PbSb2S4 (Pnma): theory against experiment

Band gap: lab: 1.13 eV (zinkenite, F5_6 orthorhombic, 300 K, photoconductivity spectra); 1.38 eV (zinkenite, F5_6 orthorhombic, 77 K, photoconductivity spectra) | calculated: DFT-r2SCAN 0.87 eV